First-principles data

P substituting for Al at the Σ5 (310)[001] symmetric tilt grain boundary in CsCl-type IrAl, one solute atom per 0.85 nm² / DFT-PBEsol (remark: not checked against measurements) / segregation energy from a substitutional site in bulk IrAl (negative if bound) (most stable site) -1.93 eV